DFT results

BiSbSe₃ (Cm, monoclinic)
functional: PET-OMat-S+D3(BJ) (machine-learned potential)
min. optical phonon freq. at Γ (imag. as negative): 46.71 1/cm

strontium nitride iodide (R3̄m, rhombohedral), fixed Ba₂NI cell
functional: DFT-PBE
min. optical phonon freq. at Γ (imag. as negative): 34.34 1/cm

dhcp palladium, +2% equibiaxial strain in (0001)
functional: GFN1-xTB (tight binding)
min. optical phonon freq. at Γ (imag. as negative): 31.18 1/cm

ordered Hf₀.₅Zr₀.₅SnO₄ (I4̄, tetragonal)
functional: SevenNet-0 (machine-learned potential)
min. optical phonon freq. at Γ (imag. as negative): -27.19 1/cm

Sr₂BiNbO₆ (I4/m, tetragonal)
functional: MACE-MPA-0+D3(BJ) (machine-learned potential)
min. optical phonon freq. at Γ (imag. as negative): -113.0 1/cm

In₃As₂Sb (I4̄m2, tetragonal)
functional: MACE-MPA-0 (machine-learned potential)
min. optical phonon freq. at Γ (imag. as negative): 47.38 1/cm

ordered InP₀.₅As₀.₅ (P4̄m2, tetragonal), applied [001]–[100] shear of +6.75%
functional: DFT-PBE
min. optical phonon freq. at Γ (imag. as negative): 57.61 1/cm

ordered Sn₀.₂₅Ge₀.₂₅Si₀.₅O₂ (Immm, orthorhombic)
functional: rigid-ion Morse (force field)
min. optical phonon freq. at Γ (imag. as negative): -120.9 1/cm

ilmenite cadmium titanate (R3̄, rhombohedral), -2% equibiaxial strain in (0001)
functional: DFT-PBEsol
min. optical phonon freq. at Γ (imag. as negative): 113.2 1/cm
mean high-frequency relative permittivity: 5.738
polarization-averaged long-wavelength refractive index: 2.396
optical birefringence (extraordinary minus ordinary): -0.107

NaZnP (P4/nmm, tetragonal), uniaxial strain ∥ [001]: -3%
functional: DFT-PBEsol
min. optical phonon freq. at Γ (imag. as negative): 106.4 1/cm

rhombohedral antimony, applied [0001]–[11̄00] shear of +4.5%
functional: PET-OMat-S (machine-learned potential)
min. optical phonon freq. at Γ (imag. as negative): 106.0 1/cm

calcium iodide (P6₃mc, hexagonal), fixed CdI₂ cell
functional: PBE+D3(BJ)
min. optical phonon freq. at Γ (imag. as negative): 25.86 1/cm
mean high-frequency relative permittivity: 4.326
polarization-averaged long-wavelength refractive index: 2.080
optical birefringence (extraordinary minus ordinary): -0.017
experiment: unstrained CaI2 (P-3m1): refractive index 1.8 (at 410 nm)

Ge5Si (Imm2)
functional: GFN1-xTB (tight binding)
min. optical phonon freq. at Γ (imag. as negative): 64.66 1/cm

ordered AlP₀.₇₅As₀.₂₅ (I4̄2m, tetragonal), -0.5% equibiaxial strain in (001)
functional: DFT-PBEsol
min. optical phonon freq. at Γ (imag. as negative): 118.4 1/cm
mean high-frequency relative permittivity: 8.610
polarization-averaged long-wavelength refractive index: 2.934

ordered In₀.₇₅Ga₀.₂₅Sb (P4̄3m, cubic)
functional: MACE-MPA-0+D3(BJ) (machine-learned potential)
min. optical phonon freq. at Γ (imag. as negative): 38.99 1/cm

Li2PbTeO6 (R3)
functional: DFT-PBE
min. optical phonon freq. at Γ (imag. as negative): 137.1 1/cm